Calculated properties

According to r2SCAN+rVV10, the reaction Hf(CO)* + 4 F* → Hf vacancy + HfF4(CO)(g) at a top Hf atom (originally bonded to already come out onto the surface, 6.3 Å from its site, and has 6 F) on fluorinated monoclinic HfO2(-111), with 18.3 F per nm² (in a rebuilt form of the surface, 1.31 nm² cell) (remark: not checked against measurements; a state may be metastable; the surface has many rebuilt forms, and lower ones may exist; the surface is metastable, as it has a lower form) has a ΔE_des of the etch product of 2.84 eV.
According to CCSD(T)//ωB97X-D3(BJ), gas-phase negative ion formation via e⁻ + ZrCl2Br → ZrClBr + Cl⁻ (remark: not checked against measurements) has a thermochemical threshold at 0 K of 1.74 eV.
At the collision theory for hard spheres 5 Å across level, the gas-phase ligand exchange Al(C2H5)3 + Al(CH3)3 → Al(C2H5)2(CH3) + Al(C2H5)(CH3)2 (remark: not checked against measurements; no saddle was found, and the real rate may be far lower) shows a log10 k∞ at 100 °C (upper limit, k∞ in cm³ molecule⁻¹ s⁻¹) of -9.5, a log10 k∞ at 200 °C (upper limit, k∞ in cm³ molecule⁻¹ s⁻¹) of -9.5, a log10 k∞ at 300 °C (upper limit, k∞ in cm³ molecule⁻¹ s⁻¹) of -9.4 and a log10 k∞ at 400 °C (upper limit, k∞ in cm³ molecule⁻¹ s⁻¹) of -9.4.
At the transition-state theory on optB88-vdW//r2SCAN+rVV10 level, the reaction [C4H7O2]* + Mo(CO)6 → [C4H7O2]Mo(CO)5* + CO at a full inhibitor layer of butanoic acid (bound by nPrCOOH + OH* → C4H7O2* + H2O; 3.4 per nm²) on amorphous SiO2 with 4.1 OH per nm² (1.45 nm² cell, gas at 10 Pa) (remark: not checked against measurements; an unconfirmed saddle; one patch of a glass that a learned potential made; the slab has a lower form; with estimated vibrations) shows an Arrhenius Ea of the reaction from the adsorbed state at 250 °C of 0.85 eV, a log10 of the rate constant from the adsorbed state in s⁻¹ at 250 °C of 4.6, a log kb (base 10, backward reaction, s⁻¹) at 250 °C of 11.6 and a log10 of the reaction probability per surface collision at 250 °C of -5.8.
At the r²SCAN level, an In atom (with a share of the trapped electrons; neighbours O at 2.12, 2.20, 2.35, 2.39 and 2.44 Å; nearest metal In at 2.74 Å; 2.7 Å from the defect) at interstitial H (charge -1; as a hydroxyl; nearest metals Ga at 2.4 Å, In at 2.7 Å, In at 2.8 Å, Zn at 3.0 Å and In at 3.0 Å) in amorphous oxide with a metal composition of In:Ga:Zn = 1:1:2 (remark: not checked against measurements; a learned potential made the glass; it may ionize in a larger cell; metals trap two of the electrons, and in HSE06 such forms are almost never as stable as charge +1; includes a lasting rearrangement of the glass; without the cell's charged background, about 0.2 eV higher per unit of positive charge; with the core hole its sign may differ) shows an initial-state contribution to the In 1s binding energy shift from the average over In atoms in the defect-free film of 0.43 eV and an initial-state contribution to the In 1s binding energy shift, referenced to the same atom with no defect present of -0.05 eV.
At the r2SCAN on r2SCAN+rVV10 geometries level, one HF molecule in phosphosilicate glass with one P to eight Si (modelled as Si32P4O74) (at one cell's lowest site, centred 2.43 Å from the nearest atom of the undisturbed glass, closest contact H to O 1.53 Å) (remark: not checked against measurements; the glass is a bond-switching model) shows an insertion energy (from the gas phase, negative when bound) of -0.65 eV.
According to scalar-relativistic Hartree-Fock, an isolated pair of neutral Nb and In atoms (lowest electronic state found, spin-unrestricted) (remark: unlike r2SCAN's) has a N↑ − N↓ at 0.4 Å separation of 2, a N↑ − N↓ at 0.45 Å separation of 4, a N↑ − N↓ at 0.7 Å separation of 4, a N↑ − N↓ at 0.8 Å separation of 4, a N↑ − N↓ at 0.9 Å separation of 4 and a N↑ − N↓ at 1 Å separation of 4.
According to B2GP-PLYP-D3(BJ)//ωB97X-D3(BJ), the gas-phase dissociation MgCp(SH) → Mg(SH) + Cp (remark: not checked against measurements) has a BDE at 0 K of 3.58 eV.
At the HSE06-D3(BJ)//r2SCAN+rVV10 level, the ligand transfer F* + SiCl4 → Cl* + SiFCl3, which hands Cl to a top Ca atom (originally bonded to 7 F) on CaF2 (111) (simulation cell with a 1.52 nm² cross-section parallel to the surface) (remark: not checked against measurements) shows an adsorption energy of the unreacted molecule (negative = exothermic) of -0.66 eV, a reaction energy ΔE = E(separated products) − E(separated reactants) of -0.76 eV, a ΔE_rxn (separated reactants → adsorbed products, before desorption) of -1.27 eV and a desorption energy of the volatile product of 0.51 eV.
According to HSE06+rVV10 on r2SCAN+rVV10 geometries, one Ir atom on free-standing monolayer 1H-MoS2 with a 21.8° tilt boundary of pentagons and heptagons, with S-S bonds (remark: the same calculation in r2SCAN+rVV10 missed its lab check) has an E_bind at the most favourable binding site, free-atom reference, positive when bound of 8.19 eV and an energy at the most stable site relative to an adatom on the pristine sheet of -5.16 eV.
At the HSE level, Ge_P in single-layer phosphorene without substrate (remark: such values missed their lab check) shows a (0/−1) acceptor level above the valence band of 0.80 eV, a (0/−1) acceptor level below the conduction band of 0.79 eV and a charge-state transition energy E(0/-1) on the absolute vacuum scale of -4.66 eV.
According to PBEsol + dilute-defect thermodynamics, Ti vacancy in Al3Ti (I4/mmm) (D022 structure) (remark: not checked against measurements) has a low-temperature effective formation energy at exact stoichiometry of 1.43 eV.
According to LAK ΔSCF on r2SCAN geometries, an O atom (of a hydroxyl; neighbours Zn at 1.99 Å (which has 4 O), Zn at 2.04 Å (3 O), In at 2.40 Å (6 O); H at 0.995 Å; 1.0 Å from the defect) at interstitial H (charge -1; as a hydroxyl; nearest metals Zn at 2.4 Å, Zn at 2.4 Å, Zn at 2.5 Å, In at 2.8 Å and In at 2.9 Å) in amorphous oxide with a metal composition of In:Ga:Zn = 3:1:2 (remark: a learned potential made the glass; metals trap two of the electrons, and in HSE06 such forms are almost never as stable as charge +1; without the cell's charged background, about 0.2 eV higher per unit of positive charge) has an O 1s core-level shift (CLS) from the mean O binding energy in the pristine film of 0.93 eV.
At the scalar-relativistic r2SCAN level, an isolated system of one neutral neon atom and one neutral tellurium atom (lowest-energy electronic state found) shows a highest occupied molecular orbital (HOMO) energy at r = 3 Å of -5.45 eV and a highest occupied molecular orbital (HOMO) energy at r = 3.25 Å of -5.47 eV.
According to PBE0-D3(BJ)//ωB97X-D3(BJ), the WF2⁻ + OH channel of dissociative attachment to WF2(OH) in the gas phase (remark: not checked against measurements; a ground state's spin is unsure) has a thermochemical threshold at 0 K of 3.45 eV.
At the r2SCAN+rVV10 level, MoO2Cl2 adsorbed on a full inhibitor layer of (dimethylamino)trimethylsilane (bound by SiMe3(NMe2) + H* → SiC3H9* + C2H7N; 3.9 per nm²), less one molecule per cell, on a-Ta2O5 with an OH site density of 4.7 sites/nm² (cell footprint 1.27 nm²) (remark: not checked against measurements; one patch of a glass that a learned potential made; the slab has a lower form) shows a non-dissociative adsorption energy (negative if bound) of -0.81 eV.